First-principles data

sellaite (magnesium difluoride), oxygen in an interstitial position | HSE06 (remark: a lower state may be missing; this method missed its lab check) | highest stable defect charge state 1 e
alpha-As2Te3 [C2/m], interstitial Si | HSE06 (remark: a lower state may be missing; a further charge may be stable; a charge may not be stable; this method missed its lab check) | highest stable defect charge state 4 e
zincblende Ge0.5Si0.5, substitutional potassium on the silicon site | r2SCAN with HSE06 band edges (remark: a further charge may be stable) | highest stable defect charge state 1 e | q_min (lowest stable charge state) -1 e
2H-tungsten(IV) selenide, silver in an interstitial position | DD-RSH-CAM (remark: a lower state may be missing; this method missed its lab check) | highest stable defect charge state 1 e | q_min (lowest stable charge state) 0.00 e